Computed values

We ran PET-MAD-S 1.6 (machine-learned potential) on Cu7 Mg1 S5 Se3 (P3m1) (+0.5% biaxial strain in the (0001) plane) and found that its volume per atom is 19.0 A^3/atom.

When Bi2 Fe1 O6 Sc1 (R-3) is calculated with LAK (remark: doubtful: it includes the strain energy of another functional's geometry), the enthalpy of formation is -2.05 eV atom⁻¹.